Computed values

Task: estimate the rev-vdW-DF2 result for SnIBr2 (space group C2/m) (remark: doubtful).
Answer: electron effective mass 0.64 m₀

Task: estimate the optB88-vdW result for Al2TiBa3O9 (space group P-3m1) (using the Sr3TiAl2O9 cell parameters).
Answer: theoretical band gap E_g 0.00 eV

Task: estimate the MACE-MPA-0 (machine-learned potential) result for Al3Cu2Pd (space group P4/mmm) (+0.8% (001) biaxial strain).
Answer: volume 13.7 A^3/atom

Q: What does PET-OMAD-S (machine-learned potential) give for In2LiTe3I (space group Cm) (remark: without LO-TO splitting)?
A: The highest optical phonon frequency at Γ is 330 cm-1.